OH-terminated α-cristobalite SiO2(101) with 4.9 single Si-OH groups per nm², band of the Si-O stretch of OH bonded to Si (mixed with the bend of OH bonded to Si; motion of the slab's own bonds; the lower in wavenumber of 2 such; 2 modes per cell) at the reacting site after the step Hf-O-H* + HfCl4 → Hf-O-HfCl3* + HCl (earlier: HfCl4 binds at O-H and loses Cl as HCl, then H2O replaces the grafted group's Cl with OH, releasing HCl (three times)), 1.6 nm² supercell / DFT (PBEsol) (remark: the product may have lower forms) / average length of the stretching bonds 1.635 Å